Computed values

trirutile LiTaWO6 / DFT-r2SCAN / magnetization M: 0.00 Bohr magnetons per atom
CdTe / DFT-r2SCAN / shear modulus: 14 GPa / Young's modulus (Y): 38 GPa; vs measured: shear modulus = 13.9 GPa (polycrystal), Young's modulus = 37 GPa (zincblende)
CoOF in Pmn21, no. 31 / a study of an altermagnet's splitting in HSE06 (with r²SCAN+U's k-mesh correction) (remark: from a coarse k-mesh) / average altermagnetic spin splitting (HSE06): 0.065 eV
KFeS2 in P21/c, no. 14, element: Fe / PBEsol+U+V (U and V by linear response) / maximum local magnetic moment (PBEsol+U+V): 3.51 μ_B